1. wurtzite gallium mononitride (P63mc), pair made of N-site O and Ga-site Ge (O_{N}–Ge_{Ga}): DFT-HSE06 (+2/0) transition level above the valence band 2.61 eV, (+2/0) transition level below the conduction band 0.58 eV
2. BaAl2Sb2O7 (R32), antisite Sb on the Al sublattice (Sb_{Al}): DFT-HSE06 (remark: further charges may be stable) (+2/+1) double donor level above the valence band 1.27 eV, (+2/+1) double donor level below the conduction band 3.17 eV, (+1/0) donor level above the valence band 1.57 eV, (+1/0) donor level below the conduction band 2.88 eV
3. monoclinic zirconium(IV) oxide, pair made of H at an interstitial site and Zr-site Si (H_{i}–Si_{Zr}): DFT-r2SCAN (+1/-1) transition level above the valence band 2.73 eV
4. BaSn2O3 (C2/c), In on Sn's site: DFT-HSE06 (remark: further charges may be stable) (0/-1) acceptor level above the valence band 0.65 eV, (0/-1) acceptor level below the conduction band 1.08 eV
5. Cd4TeSe3 (P-43m), Te-site F (F_{Te}): r2SCAN+rVV10 with HSE06 band edges (remark: further charges may be stable) (+1/0) donor level above the valence band 1.39 eV, (+1/0) donor level below the conduction band 0.01 eV
6. CdIn4As4S (R3m), S-site N (N_{S}): r2SCAN+rVV10 with HSE06 band edges (0/-1) acceptor level above the valence band 0.04 eV, (0/-1) acceptor level below the conduction band 0.44 eV
7. CuAu-type InGaAs2, pair made of a vacancy on the In sublattice and As-site Te (V_{In}–Te_{As}), an ordered alloy: DFT-r2SCAN (0/-1) acceptor level above the valence band 0.06 eV, (-1/-2) double acceptor level above the valence band 0.32 eV
8. Cu2InAlS4 (copper indium aluminum sulfide) (I-42m), S-site F (F_{S}): r2SCAN with HSE06 band edges (+1/0) donor level above the valence band 1.17 eV, (+1/0) donor level below the conduction band 0.59 eV, (0/-1) acceptor level above the valence band 1.24 eV, (0/-1) acceptor level below the conduction band 0.52 eV
9. C12H16CaK2N12O16 (C2/m), N-site S (S_{N}), site 4g at 0 0.15 0: DFT-HSE06 (+1/-1) transition level above the valence band 4.06 eV, (+1/-1) transition level below the conduction band 2.15 eV
10. CdS (cadmium monosulfide) (P63mc), Cd-site Ag (Ag_{Cd}), site 2b at 1/3 2/3 0.83: DFT-HSE06 (remark: further charges may be stable) (0/-1) acceptor level above the valence band 0.62 eV, (0/-1) acceptor level below the conduction band 1.55 eV
11. AgZn2InTe4 (I-42m), interstitial H: DFT-HSE06 (+1/-1) transition level above the valence band 1.01 eV, (+1/-1) transition level below the conduction band 0.52 eV
12. As2Se3 (diarsenic triselenide) (Pnma), vacancy on the Se sublattice (V_{Se}), site 4c at 0.21 0.25 0.31: r2SCAN+rVV10 with HSE06 band edges (remark: further charges may be stable; The perfect crystal gains by a distortion that a defect or a carrier set off in another calculation, so it is probably unstable at 0 K, and these numbers are for the undistorted form; From another starting structure this defect rearranged the whole cell, so a lower form exists, its energies are upper limits, and its levels may be wrong) (+2/0) transition level above the valence band 0.83 eV, (+2/0) transition level below the conduction band 0.44 eV